PBEsol ΔSCF on r2SCAN+rVV10 geometries gives a surface Cu atom (bonded to 9 Cu, and to C of the adsorbate; 0.1 Å above the adsorbate-free surface's top heavy atom) beside intact adsorbed CF3 on bare Cu(111) surface (surface coverage 1.14 nm⁻²) (remark: its lab check passed, but had no case like this) a Cu 2p3/2 BE (vs. E_F, one-point calibration to experiment) of 932.98 eV and an E_B(Cu 2p3/2) − E_B(substrate Cu 2p3/2) of 0.17 eV.